{"formula": "ScInAl2N4", "sg": "P3m1, trigonal", "xc": "PBE", "calculated band gap [eV]": 1.60}